Simulation summary

[r²SCAN] Sc6C2SeS3 in No. 12: volume per atom = 16.6 Å³/atom
[r²SCAN] SrMg4Ag in No. 51: volume per atom = 26.0 Å³/atom
[r2SCAN+U+rVV10] Cs2SrMnBr6 in No. 164: volume per atom = 36.5 Å³/atom
[r²SCAN] Y2InSn2 in No. 127: volume per atom = 26.9 Å³/atom
[r²SCAN] Zr2AuP in No. 166: volume per atom = 20.0 Å³/atom
[r²SCAN] Sr2PdAu3Zn4 in No. 115: volume per atom = 20.8 Å³/atom
[r2SCAN+U] Cs2SrCo3F12 in No. 12: volume per atom = 16.1 Å³/atom
[r2SCAN+rVV10] Cs2ZrI4Cl2 in No. 12: volume per atom = 39.1 Å³/atom
[r2SCAN+U+rVV10] Cs2KTiBr6 in No. 71: volume per atom = 35.8 Å³/atom
[r2SCAN+U] CoGaAlO4 in No. 76: volume per atom = 9.8 Å³/atom
[r²SCAN] RaTa6O16 in No. 38: volume per atom = 13.3 Å³/atom
[r2SCAN+U] FrFeCr2O8 in No. 147: volume per atom = 17.2 Å³/atom